First-principles data

LaYAl$_2$O$_6$ (R32, #155) by DFT-r2SCAN (remark: doubtful) => hole mass (harmonic mean over directions) 1.021 m_e
Mg2Zn3O5 (Imm2), +2% uniaxial strain along [100], other dimensions held by PBE+D3(BJ) (remark: doubtful) => hole mass (harmonic mean over directions) 1.275 m_e